ordered W₀.₅Mo₀.₅Te₂, 2D form, biaxial in-plane strain ε = +1.2% | revTPSS | valence band maximum below the vacuum level 4.90 eV